Calculated properties

According to GGA-PBEsol, Na2AgPoF (P4/mmm) (remark: doubtful: the cell and its end members may not have kept one structure) has a ΔE_mix vs. Pm-3m Na3PoF and Pm-3m Ag3PoF of -43.37 meV per atom.